Calculated properties

Q: What does DFT-LDA give for Y2ZnAl6 (space group C2/m)?
A: The volume is 18.2 Å³ per atom.

Q: What does DD-RSH-CAM give for Ca6TiS8 (space group Fm-3m)?
A: The calculated smallest direct gap is 3.452 eV.

Task: estimate the DFT-LDA result for Rb2Li2Cd2Se3S (space group C2) (remark: doubtful: it includes the strain energy of another functional's geometry).
Answer: formation energy -1.13 eV per atom

Task: estimate the DFT (PBEsol) result for Rb2MgH4 (space group I4/mmm).
Answer: volume 16.9 Å³ per atom

Q: What does DFT (r2SCAN) give for cadmium cyanamide (space group R-3m) (+0.75% [11-20] uniaxial strain)?
A: The energy relative to the unstrained cell is 0.189 meV/atom and the uniaxial stress, positive in tension is 0.612 GPa.

Task: estimate the AM05 result for Cd3Pt6CoNi2 (space group C2/m).
Answer: net magnetic moment 0.34 μB per atom

Task: estimate the DFT (r2SCAN) result for CuNb2S6 (space group P-1).
Answer: volume 21.9 Å³ per atom

Task: estimate the DFT (PBEsol) result for MoInO4 (space group Cmmm).
Answer: formation energy -1.77 eV per atom

Q: What does DFT (PBEsol) give for La2PtCu (space group Amm2)?
A: The volume is 24.2 Å³ per atom.

Task: estimate the SevenNet-0 (machine-learned potential) result for BiSO3F (space group P21/m).
Answer: volume 17.7 Å³ per atom

Task: estimate the DFT-LDA result for Cr2AlB (space group P63/mmc).
Answer: density of states within about 0.2 eV of the Fermi level 0.851 states/eV per atom

Q: What does MACE-MPA-0 (machine-learned potential) give for Ga4AlSbAs4 (space group R3m)?
A: The lowest optical phonon at the zone centre (negative if imaginary) is 36.25 cm⁻¹.